Simulation summary

SnGeBi4Te8 (space group #12), ultrathin sheet, 2L
functional: PBE0@PBE
ionization energy: 5.34 eV

AgBiO2 (space group #166)
functional: PBEsol
volume: 18.1 Å³/atom

δ-TiH2 (space group #225), titanium-site vanadium, 1 out of 8
functional: r²SCAN
remark: doubtful: the average over energy may be far from the value at the Fermi level itself, and can even change the other way
electronic DOS in a window of about ±0.4 eV centered on the Fermi energy: 0.475 states/eV per atom

CoFe (space group #13), (001) face, 5.7 Å thick
functional: PET-OMat-S (machine-learned potential)
surface energy γ: 2.57 J/m^2

Rh2O3(II)-type In2O3, (010) face, 11.2 Å thick
functional: PBE
average nearest-neighbor distance: 2.140 Å
slab thickness d between the centres of the outermost atoms: 10.68 Å
closest atom–atom distance: 2.043 Å

K2HgAs (space group #194)
functional: PBE
electronic DOS in a window of about ±0.2 eV centered on the Fermi energy: 0.685 states/eV per atom

LaAsO3 (space group #11), (001) face, 12.1 Å thick
functional: PBEsol
ionization energy: 5.10 eV

SnGe3S2Se6, ultrathin sheet
functional: PBEsol
remark: doubtful
CBM depth below vacuum: 5.58 eV

CdHfAs2O8 (space group I-4m2)
functional: PBE
remark: doubtful: it includes the strain energy of another functional's geometry
formation energy from the elements: -1.75 eV per atom

ordered Zr0.5Ti0.5O2 (space group #13), (001) face, 7.6 Å thick
functional: PBEsol
ionization energy: 6.18 eV

Ni, slab model of the (001) surface, around 9 angstroms thick, outermost nickel swapped out for iron
functional: PBEsol
average nearest-neighbor distance: 2.449 Å
thickness between the outermost atoms: 7.042 Å
dNN between a substituted site and the rest of the film: 2.475 Å

InB2N3 (space group #8)
functional: HSE06@PBE
theoretical VBM–CBM gap: 3.49 eV

rock-salt AlAs (space group Fm-3m), (001) surface, 7.9 Å film
functional: r2SCAN+D4
work function: 4.95 eV

ordered CdS0.5Te0.5 (space group #156), Mn_Cd defect (next to 3 S and 1 Te), at a (0001) biaxial strain of +3% (ordered structure's axes), site fraction 1/18
functional: PBEsol
a-axis lattice constant: 4.477 Å
c: 6.915 Å
avg. dopant–NN distance (4 neighbors): 2.565 Å
per-atom volume change ΔV/V0: -0.622 %

ordered Ge0.625Si0.375 (space group #156), As_Ge defect (site 4 of 5), 1 out of 45
functional: PET-OMat-S (machine-learned potential)
substitution energy E_sub: 0.10 eV

TiRhCoAl (space group #99)
functional: r²SCAN
electronic DOS in a window of about ±0.2 eV centered on the Fermi energy: 0.585 states/eV per atom
⟨vF⟩: 2.886 10⁵ m/s